{"compound": "La2Pd3CuGa4", "space_group": "P-4m2", "method": "r²SCAN", "unscreened Drude plasma energy [eV]": 4.51, "lowest principal unscreened plasma frequency [eV]": 3.32, "energy of the lowest plasmon mode [eV]": 12.62, "localized surface plasmon resonance quality factor −ε1/ε2 at 633 nm": 0.76, "solar energy absorption of an opaque layer [%]": 34, "light transmittance τv of a 10 nm layer [%]": 36}
{"compound": "Ag2ZnAl", "space_group": "P2/m", "method": "r²SCAN", "unscreened Drude plasma energy [eV]": 7.96, "lowest principal unscreened plasma frequency [eV]": 7.85, "energy of the lowest plasmon mode [eV]": 9.94, "localized surface plasmon resonance quality factor −ε1/ε2 at 633 nm": 0.86, "solar energy absorption of an opaque layer [%]": 22, "light transmittance τv of a 10 nm layer [%]": 20}
{"compound": "Mg₂Au₈Ga", "space_group": "Immm", "method": "r²SCAN", "unscreened Drude plasma energy [eV]": 6.56, "lowest principal unscreened plasma frequency [eV]": 5.44, "localized surface plasmon resonance quality factor −ε1/ε2 at 633 nm": 1.1, "solar energy absorption of an opaque layer [%]": 24, "light transmittance τv of a 10 nm layer [%]": 28, "hyperbolic window width [eV]": 0.00}
{"compound": "Y6RuCu5", "space_group": "Cmmm", "method": "r²SCAN", "unscreened Drude plasma energy [eV]": 4.23, "lowest principal unscreened plasma frequency [eV]": 4.07, "energy of the lowest plasmon mode [eV]": 12.07, "localized surface plasmon resonance quality factor −ε1/ε2 at 633 nm": 0.17, "solar energy absorption of an opaque layer [%]": 41, "light transmittance τv of a 10 nm layer [%]": 40}
{"compound": "CaMgPtSn", "space_group": "Amm2", "method": "r²SCAN", "unscreened Drude plasma energy [eV]": 3.78, "lowest principal unscreened plasma frequency [eV]": 2.90, "energy of the lowest plasmon mode [eV]": 12.51, "localized surface plasmon resonance quality factor −ε1/ε2 at 633 nm": 0.07, "solar energy absorption of an opaque layer [%]": 44, "light transmittance τv of a 10 nm layer [%]": 32}
{"compound": "Hf₂NbAg", "space_group": "P4/mmm", "method": "r²SCAN", "unscreened Drude plasma energy [eV]": 4.99, "lowest principal unscreened plasma frequency [eV]": 4.23, "energy of the lowest plasmon mode [eV]": 13.37, "localized surface plasmon resonance quality factor −ε1/ε2 at 633 nm": 0.23, "solar energy absorption of an opaque layer [%]": 39, "light transmittance τv of a 10 nm layer [%]": 29}
{"compound": "CoIrP", "space_group": "F4̄3m", "method": "r²SCAN", "unscreened Drude plasma energy [eV]": 6.73, "energy of the lowest plasmon mode [eV]": 22.76, "localized surface plasmon resonance quality factor −ε1/ε2 at 633 nm": 0.01, "solar energy absorption of an opaque layer [%]": 40, "light transmittance τv of a 10 nm layer [%]": 26, "mean imaginary dielectric constant ε₂ due to interband transitions at wavelengths of 800 to 2500 nm": 13}
{"compound": "ThCu₂Ge₂", "space_group": "I4/mmm", "method": "r²SCAN", "unscreened Drude plasma energy [eV]": 3.74, "lowest principal unscreened plasma frequency [eV]": 3.42, "energy of the lowest plasmon mode [eV]": 15.77, "solar energy absorption of an opaque layer [%]": 45, "light transmittance τv of a 10 nm layer [%]": 20, "hyperbolic window width [eV]": 0.00}
{"compound": "C15 ThRu₂", "method": "r²SCAN", "unscreened Drude plasma energy [eV]": 2.56, "energy of the lowest plasmon mode [eV]": 11.04, "localized surface plasmon resonance quality factor −ε1/ε2 at 633 nm": 0.07, "solar energy absorption of an opaque layer [%]": 33, "light transmittance τv of a 10 nm layer [%]": 16, "mean imaginary dielectric constant ε₂ due to interband transitions at wavelengths of 800 to 2500 nm": 86}
{"compound": "YMg₉Zn₃", "space_group": "C2/m", "method": "r²SCAN", "unscreened Drude plasma energy [eV]": 4.68, "lowest principal unscreened plasma frequency [eV]": 4.00, "energy of the lowest plasmon mode [eV]": 11.41, "localized surface plasmon resonance quality factor −ε1/ε2 at 633 nm": 0.95, "solar energy absorption of an opaque layer [%]": 24, "light transmittance τv of a 10 nm layer [%]": 17}
{"compound": "Ba₆Sb₃O₂", "space_group": "I4/mmm", "method": "r2SCAN+rVV10", "unscreened Drude plasma energy [eV]": 1.56, "lowest principal unscreened plasma frequency [eV]": 0.25, "energy of the lowest plasmon mode [eV]": 0.98, "transparency window width above the plasmon energy [eV]": 0.87, "solar energy absorption of an opaque layer [%]": 76, "light transmittance τv of a 10 nm layer [%]": 67}
{"compound": "Sr₂PdCu₄Ga₃", "space_group": "P4̄m2", "method": "r²SCAN", "unscreened Drude plasma energy [eV]": 5.13, "lowest principal unscreened plasma frequency [eV]": 3.95, "energy of the lowest plasmon mode [eV]": 12.12, "localized surface plasmon resonance quality factor −ε1/ε2 at 633 nm": 0.76, "solar energy absorption of an opaque layer [%]": 29, "light transmittance τv of a 10 nm layer [%]": 34}
{"compound": "Zr₃Ag₂Ga₄", "space_group": "C2/m", "method": "r²SCAN", "unscreened Drude plasma energy [eV]": 3.34, "lowest principal unscreened plasma frequency [eV]": 2.71, "energy of the lowest plasmon mode [eV]": 14.67, "solar energy absorption of an opaque layer [%]": 48, "light transmittance τv of a 10 nm layer [%]": 26, "hyperbolic window width [eV]": 0.00}
{"compound": "Ca4In2N", "space_group": "I41/amd", "method": "r²SCAN", "unscreened Drude plasma energy [eV]": 2.58, "lowest principal unscreened plasma frequency [eV]": 1.49, "energy of the lowest plasmon mode [eV]": 10.49, "solar energy absorption of an opaque layer [%]": 55, "light transmittance τv of a 10 nm layer [%]": 30, "hyperbolic window width [eV]": 0.17}
{"compound": "Ag₂Zn₃Al₃", "space_group": "C2/m", "method": "r²SCAN", "unscreened Drude plasma energy [eV]": 7.14, "lowest principal unscreened plasma frequency [eV]": 4.93, "energy of the lowest plasmon mode [eV]": 12.85, "localized surface plasmon resonance quality factor −ε1/ε2 at 633 nm": 0.57, "solar energy absorption of an opaque layer [%]": 22, "light transmittance τv of a 10 nm layer [%]": 12}
{"compound": "Hf2RhAl3", "space_group": "P63/mmc", "method": "r²SCAN", "unscreened Drude plasma energy [eV]": 3.40, "lowest principal unscreened plasma frequency [eV]": 2.53, "energy of the lowest plasmon mode [eV]": 18.28, "solar energy absorption of an opaque layer [%]": 45, "light transmittance τv of a 10 nm layer [%]": 25, "hyperbolic window width [eV]": 0.00}
{"compound": "Ti4InAsN2", "space_group": "P-6m2", "method": "r²SCAN", "unscreened Drude plasma energy [eV]": 2.80, "lowest principal unscreened plasma frequency [eV]": 2.68, "energy of the lowest plasmon mode [eV]": 16.16, "solar energy absorption of an opaque layer [%]": 44, "light transmittance τv of a 10 nm layer [%]": 24, "hyperbolic window width [eV]": 0.00}
{"compound": "BaAuSe₃", "space_group": "P2₁/m", "method": "r2SCAN+rVV10", "unscreened Drude plasma energy [eV]": 3.05, "lowest principal unscreened plasma frequency [eV]": 0.19, "energy of the lowest plasmon mode [eV]": 2.26, "interband absorption onset energy [eV]": 0.44, "transparency window width above the plasmon energy [eV]": 0.00, "solar energy absorption of an opaque layer [%]": 63}
{"compound": "Y4BiSb2Se", "space_group": "P2/m", "method": "r2SCAN+rVV10", "unscreened Drude plasma energy [eV]": 3.54, "energy of the lowest plasmon mode [eV]": 0.93, "transparency window width above the plasmon energy [eV]": 0.00, "solar energy absorption of an opaque layer [%]": 63, "light transmittance τv of a 10 nm layer [%]": 39, "hyperbolic window width [eV]": 0.00}
{"compound": "CaLa₃Pd₈", "space_group": "R3m", "method": "r²SCAN", "unscreened Drude plasma energy [eV]": 3.01, "energy of the lowest plasmon mode [eV]": 8.62, "localized surface plasmon resonance quality factor −ε1/ε2 at 633 nm": 0.08, "solar energy absorption of an opaque layer [%]": 43, "light transmittance τv of a 10 nm layer [%]": 26, "hyperbolic window width [eV]": 0.00}
{"compound": "ScHf₄N₅", "space_group": "R3̄m", "method": "r²SCAN", "unscreened Drude plasma energy [eV]": 7.51, "lowest principal unscreened plasma frequency [eV]": 6.57, "energy of the lowest plasmon mode [eV]": 3.12, "transparency window width above the plasmon energy [eV]": 0.21, "localized surface plasmon resonance quality factor −ε1/ε2 at 633 nm": 9.1, "solar energy absorption of an opaque layer [%]": 12}
{"compound": "Sc₄SbPTe₂", "space_group": "P2/m", "method": "r²SCAN", "unscreened Drude plasma energy [eV]": 3.22, "lowest principal unscreened plasma frequency [eV]": 2.62, "energy of the lowest plasmon mode [eV]": 16.58, "solar energy absorption of an opaque layer [%]": 61, "light transmittance τv of a 10 nm layer [%]": 44, "hyperbolic window width [eV]": 0.11}
{"compound": "Zr₂InC MAX phase", "method": "r²SCAN", "unscreened Drude plasma energy [eV]": 3.84, "lowest principal unscreened plasma frequency [eV]": 1.79, "energy of the lowest plasmon mode [eV]": 15.54, "solar energy absorption of an opaque layer [%]": 48, "light transmittance τv of a 10 nm layer [%]": 24, "hyperbolic window width [eV]": 0.00}
{"compound": "CaRhGa₄", "space_group": "Cmcm", "method": "r²SCAN", "unscreened Drude plasma energy [eV]": 4.97, "lowest principal unscreened plasma frequency [eV]": 4.20, "energy of the lowest plasmon mode [eV]": 14.01, "localized surface plasmon resonance quality factor −ε1/ε2 at 633 nm": 0.47, "solar energy absorption of an opaque layer [%]": 31, "light transmittance τv of a 10 nm layer [%]": 23}
{"compound": "La₃PtCu₃", "space_group": "Imm2", "method": "r²SCAN", "unscreened Drude plasma energy [eV]": 3.33, "lowest principal unscreened plasma frequency [eV]": 3.02, "energy of the lowest plasmon mode [eV]": 11.59, "localized surface plasmon resonance quality factor −ε1/ε2 at 633 nm": 0.47, "solar energy absorption of an opaque layer [%]": 39, "light transmittance τv of a 10 nm layer [%]": 38}
{"compound": "SrCa₂Cu₉", "space_group": "R3̄m", "method": "r²SCAN", "unscreened Drude plasma energy [eV]": 4.25, "lowest principal unscreened plasma frequency [eV]": 3.96, "energy of the lowest plasmon mode [eV]": 8.79, "localized surface plasmon resonance quality factor −ε1/ε2 at 633 nm": 1.2, "solar energy absorption of an opaque layer [%]": 27, "light transmittance τv of a 10 nm layer [%]": 41}
{"compound": "Sc₅Mg₂Rh₂In", "space_group": "P4/mbm", "method": "r²SCAN", "unscreened Drude plasma energy [eV]": 2.78, "lowest principal unscreened plasma frequency [eV]": 2.42, "energy of the lowest plasmon mode [eV]": 12.23, "localized surface plasmon resonance quality factor −ε1/ε2 at 633 nm": 0.09, "solar energy absorption of an opaque layer [%]": 42, "light transmittance τv of a 10 nm layer [%]": 32}
{"compound": "La₂CoZnN", "space_group": "P4/mmm", "method": "r²SCAN", "unscreened Drude plasma energy [eV]": 3.98, "lowest principal unscreened plasma frequency [eV]": 3.74, "energy of the lowest plasmon mode [eV]": 10.56, "localized surface plasmon resonance quality factor −ε1/ε2 at 633 nm": 0.21, "solar energy absorption of an opaque layer [%]": 42, "light transmittance τv of a 10 nm layer [%]": 29}
{"compound": "InZrTe2", "space_group": "P-3m1", "method": "r2SCAN+rVV10", "unscreened Drude plasma energy [eV]": 3.65, "lowest principal unscreened plasma frequency [eV]": 2.82, "energy of the lowest plasmon mode [eV]": 15.37, "solar energy absorption of an opaque layer [%]": 57, "light transmittance τv of a 10 nm layer [%]": 49, "hyperbolic window width [eV]": 0.00}
{"compound": "Au₂InSn₂", "space_group": "P2₁/m", "method": "r²SCAN", "unscreened Drude plasma energy [eV]": 6.03, "lowest principal unscreened plasma frequency [eV]": 5.24, "energy of the lowest plasmon mode [eV]": 11.73, "localized surface plasmon resonance quality factor −ε1/ε2 at 633 nm": 0.94, "solar energy absorption of an opaque layer [%]": 20, "light transmittance τv of a 10 nm layer [%]": 15}
{"compound": "Nb2MnRu", "space_group": "Fm-3m", "method": "r²SCAN", "unscreened Drude plasma energy [eV]": 4.05, "energy of the lowest plasmon mode [eV]": 10.48, "localized surface plasmon resonance quality factor −ε1/ε2 at 633 nm": 0.12, "solar energy absorption of an opaque layer [%]": 34, "light transmittance τv of a 10 nm layer [%]": 11, "mean imaginary dielectric constant ε₂ due to interband transitions at wavelengths of 800 to 2500 nm": 57}
{"compound": "Ag₂Ru₂O₇", "space_group": "Fd3̄m", "method": "r²SCAN", "unscreened Drude plasma energy [eV]": 1.81, "localized surface plasmon resonance quality factor −ε1/ε2 at 633 nm": 0.08, "solar energy absorption of an opaque layer [%]": 52, "light transmittance τv of a 10 nm layer [%]": 42, "mean imaginary dielectric constant ε₂ due to interband transitions at wavelengths of 800 to 2500 nm": 25}